PBEsol+D3 run on Bi4TeSO12 (space group C222) (remark: doubtful: it includes the strain energy of another functional's geometry) finished: energy of mixing from Bi2TeO6 and Bi2SO6 in the Ccce structure = 28.21 meV/atom
HSE run on FeLaGe (space group I4_1md) (remark: not the ground state) finished: energy of formation = -0.5 eV/atom